Formula; Symmetry; Case; Method; dNN(Br–C) at q = +2 [Å]; Δr(Br) from the lattice site, q = +2 [Å]; dNN(Br–Si) at q = 0 [Å]; Δr(Br) from the lattice site, q = 0 [Å]
orthorhombic silicon carbodiimide nitride (Si2CN4); Aea2, #41; point defect Br(N), substitutional site 8b, coordination number 1 with C ligands, mean bond length at the site 1.21 Å; HSE06 hybrid DFT; 1.74; 1.66; 2.17; 0.79